Computed values

| compound | space group | functional | result |
|---|---|---|---|
| Ba1 Pd1 Si3 | I4mm | r2SCAN | average Ba Bader charge 1.23 e; average Pd Bader charge -0.94 e; average Si Bader charge -0.10 e |
| Remeika phase La₃Co₄Sn₁₃ | - | r2SCAN | average La Bader charge 1.41 e; average Co Bader charge -0.53 e; average Sn Bader charge -0.16 e |
| La2 O5 Sc2 | Imma | r2SCAN | average La Bader charge 1.87 e; average Sc Bader charge 1.66 e; average O Bader charge -1.41 e |
| Al1 F12 K2 Zn3 | R-3m | r2SCAN | average K Bader charge 0.94 e; average Zn Bader charge 1.63 e; average Al Bader charge 2.64 e; average F Bader charge -0.78 e |